Simulation summary

compound	symmetry	system	functional	remark	result
SiF3-N(SiH3)2 + H3O⁺ acid hydrolysis reaction in water (Si–N cleavage, silicon nitride cluster model)	-	4 additional explicit H₂O, etchant at 1 mol L⁻¹, associative reaction path	ωB97M-V/SMD//B3LYP-D4	this method missed its lab check; probably too high, as the hydronium must stay beside the bond	G_rel of the reactant complex (RC) at 25 °C, with the infinitely separated reactants set to zero 31.8 kJ/mol; G(TS1) − G(separated reactants) for Si–O formation at 25 °C 44.8 kJ/mol; relative Gibbs energy of intermediate 1 (adduct, 25 °C, separated reactants = 0) 35.6 kJ/mol; G(TS2, 2 H transfers) − G(separated reactants) at 25 °C 53.9 kJ/mol; ΔG of the second intermediate vs. separated reactants (adduct, 25 °C) 23.0 kJ/mol; relative Gibbs energy of TS3 (Si-N scission, 25 °C, separated reactants = 0) 28.4 kJ/mol
H2O impurity (one molecule, intact or as two OH) in amorphous 1:4:1 In-Ga-Zn oxide	-	mean over void-neighbouring sites, Fermi level at the conduction band minimum, with gaseous water as reference	DD-PBE0	a learned potential made the glass; not checked against measurements, and a related check on crystals missed; without dispersion	E_f for the hydroxyl-pair configuration, charge 0 -0.51 eV; E_f at q = 0, intact molecule -0.20 eV
Ga_As defect near the Al2O3/In0.5Ga0.5As(001) interface with cation termination	-	in the In0.5Ga0.5As slab, 4.7 Å away from its lower cation-terminated (001) boundary with Al2O3 (interface no. 2), bonded neighbours 2 Ga and 2 In	hybrid DFT (HSE06)	one site in one model; one charge is only metastable; this method missed its lab check	E(-1/-2) − EV, with EV of In0.5Ga0.5As 0.72 eV; trap depth below the In0.5Ga0.5As conduction band edge, -1/-2 transition -0.20 eV; Fermi level above the amorphous Al2O3 VBM at which charge states -1 and -2 have equal formation energy 2.62 eV; EC − Et (-1/-2, a-Al2O3) 2.81 eV
CHCO(a) → CH(a) + CO(a) on the rhodium (100) surface	-	-	optB88-vdW//rev-vdW-DF2	not checked against measurements	reaction energy at infinite separation of the adsorbed species -1.17 eV
reaction Co(acac)2* + H* → Co(acac)* + Hacac* on Si-terminated CoSi2(111) precovered with 8.1 H per nm²	-	1.49 nm² cell, Hacac: acetylacetone (enol), acac: acetylacetonate	r²SCAN+rVV10//rev-vdW-DF2	the same calculation in rev-vdW-DF2 missed its lab check on clean surfaces' barriers; the layer has a lower arrangement that the search missed; the barrier may be too high, as the path starts above the reactants' lowest state; DFT didn't follow the whole path; the clean surface's cell may differ in width; the clean surface's value is doubtful	change in transition-state energy from the clean surface, with both energies relative to the gas 0.78 eV
SiH4* dissociation to SiH3* and H* on the Ni/Si-terminated NiSi(111) surface at a preadsorbed PF3 coverage of 2.6 nm⁻²	-	1.16 nm² of surface per periodic cell	r²SCAN+rVV10//rev-vdW-DF2	not checked against measurements	reaction energy at infinite separation of the adsorbed species -1.61 eV
monoclinic HfO2	P21/c	C on O's site next to Lu on Hf's site, charge +3, on the O site with 3 Hf at 2.04 to 2.14 Å	DFT (r2SCAN)	-	O Bader charge (one atom, 3.0 Å from the defect center) -1.32 e; O Bader charge (one atom, 3.1 Å from the defect center) -1.31 e; Hf Bader charge (one atom, 3.1 Å from the defect center) 2.62 e; O Bader charge (one atom, 3.2 Å from the defect center) -1.32 e; O Bader charge (one atom, 3.9 Å from the defect center) -1.27 e; O Bader charge (one atom, 4.0 Å from the defect center) -1.28 e
cubic Pt (platinum)	Fm-3m, no. 225	step running along the [011] direction on the (100) facet, no reconstruction, monolayer-high, from the (3 -1 1) vicinal surface with 4.2 Å wide terraces	DFT-PBEsol	the same calculation in r2SCAN+rVV10 missed its lab check	step energy per repeat unit along the edge 134 meV; ledge energy per unit length 48.2 meV/Å
amorphous In-Zn mixed oxide with a molar In-to-Zn ratio of 1:2	-	Zn atom (bonded to 4 O; 2.63 Å from the defect) at interstitial H (charge -1; as H on metal; nearest metals Zn at 1.7 Å, Zn at 1.7 Å, Zn at 2.6 Å, Zn at 2.7 Å and Zn at 2.9 Å)	DFT (r2SCAN)	not checked against measurements; a learned potential made the glass; usually not the lowest form at this charge; includes a lasting rearrangement of the glass; without the cell's charged background, about 0.2 eV higher per unit of positive charge; with the core hole its sign may differ	initial-state Zn 1s core-level binding energy shift relative to the Zn average in the defect-free film -0.31 eV; Zn 1s binding energy shift in the initial-state approximation, relative to the same atom without the defect -0.39 eV
α-cristobalite SiO2(101) with 4.9 OCH3 per nm²	-	C atom (in C2H6Al; bonded to 3 H and Al; one of 2 alike) of reacted AlMe3 (split into C2H6Al (on O) and C2H6 (with CH3 from the slab, with no bond to the surface)), coverage 0.61 per nm²	r²SCAN ΔSCF on r²SCAN+rVV10 geometries	its lab check passed, but had no case like this; other products may be lower	C 1s binding energy (referenced to the vacuum level of the adsorbate-free surface, calibrated to one measured line) 287.61 eV
a (001) superlattice of perovskite SrTiO3 and SrZrO3	-	1 and 3 cation planes in turn, stress-free, space group Pc, pseudocubic axes a ≤ b	DFT (LDA)	not checked against measurements; the cell is polar, so this may be a frozen ferroelectric's response; omits the quantum motion that keeps real SrTiO3 non-polar	ionic polarisation (point-charge model, formal valences) 6.9 μC cm⁻²
HfZrO4 (hafnium zirconate)	Pc, no. 7	W–vacancy complex (W_Hf–V_O), polar orthorhombic phase, Hf and Zr in alternate (001) planes, charge +3, spin 1/2, on the O site with 2 Hf and 2 Zr at a mean 2.19 Å, about C1 symmetry, nucleus: O with 1 W at 1.96 Å, 1 Hf at 2.07 Å and 1 Zr at 2.23 Å, 1.96 Å from the atom with the most spin	PBEsol on HSE06 geometries	-	isotropic part of the ¹⁷O hyperfine tensor 1.68 MHz; anisotropic ¹⁷O hyperfine coupling constant b (A∥ = a + 2b) -4.74 MHz; ¹⁷O CQ -1.72 MHz; Voronoi atomic spin population ρ 0.039 electrons